Computed values

compound; space group; case; method; volume [Å³ per atom]
AlCo2Cr; I4/mmm; -; HSE06; 11.5
Sn3Ti2S7Se3; P3m1; [11-20] axis strained uniaxially by -1.5%; rVV10; 22.9
BiRb3Se4; I-43m; -; PET-OMAD-S (machine-learned potential); 35.1
Al3Cu2AgZrSc2; Amm2; -; PBEsol; 17.0